DFT (r2SCAN) run on GaIrRhY2 [Imm2] finished: volume per atom = 20.0 Å3/atom
r2SCAN+rVV10 run on InY3O [P1] finished: μ0M = 0.089 T, spin polarization at EF = 40 %
DFT (r2SCAN) run on CuBaTe2O7 [Ama2] finished: spacing between the uppermost valence band and the next one of like spin = 0.01 eV
DFT (r2SCAN) run on Zr4TiGa3 [Pmm2] finished: number of electrons in occupied 4p states per Ga atom = 2.4, centre of gravity of the occupied Ga 4p states with respect to the Fermi energy = -2.19 eV
DFT (r2SCAN) run on SnZn5Y6 [Immm] finished: number of electrons in occupied 5p states per Sn atom = 3.3, centre of gravity of the occupied Sn 5p states with respect to the Fermi energy = -2.37 eV
DFT (r2SCAN) run on Sc4PTe2S [P2/m] (remark: metallic, and in good metals electrons carry most of the heat) finished: B/G = 1.51, longitudinal speed of sound = 5.72 km s⁻¹, vt = 3.39 km s⁻¹, mean sound velocity vm = 3.76 km s⁻¹, T_Debye = 401 K, lower limit of lattice thermal conductivity = 0.90 W/mK
r2SCAN+rVV10 run on Tl3KBr4 [Cmmm] finished: theoretical lowest direct bandgap including spin-orbit interaction = 2.19 eV
r2SCAN+U+rVV10 shifted to the HSE06 gap run on VMgCs2Cl6 [P-3m1] finished: direct absorption onset at α = 1 μm⁻¹ = 5.43 eV, theoretical optical absorption onset relative to Eg = 0.85 eV, direct absorption onset at α = 10 μm⁻¹ = 7.05 eV, direct contribution to the absorption coefficient at 589 nm = 0.00 per μm, ideal solar cell efficiency η (thickness L = 0.5 μm, direct absorption) = 0.0 %